{"compound": "a-InGaZnO4 model prepared by cooling at 270 K/ps", "system": "O atom (neighbours Zn at 1.93 Å (which has 4 O), Zn at 2.05 Å (4 O), In at 2.18 Å (6 O), In at 2.39 Å (6 O); 2.59 Å from the defect) at an O vacancy (charge 0; the missing O was bonded to 1 In, 1 Ga and 2 Zn; nearest metals Ga at 1.5 Å, Zn at 1.8 Å, In at 2.3 Å, Zn at 2.6 Å and Ga at 3.4 Å), 1 eV broadening, energy scale calibrated to ZnO's measured peak", "method": "r2SCAN with a full core hole", "remark": "such values missed their lab check; a learned potential made the glass; the structure isn't a minimum in HSE06; includes a lasting rearrangement of the glass", "O K-edge XANES onset energy at σ = 0.25 Mb [eV]": 531.26, "center of gravity of the O K-edge absorption from 528 to 548 eV [eV]": 538.45, "location of the 1st of 3 maxima in the O K-edge absorption cross-section [eV]": 533.0, "O K-edge photoabsorption peak location (no. 2 of 3) [eV]": 538.3, "O K-edge absorption peak energy (3rd of 3 peaks) [eV]": 541.4}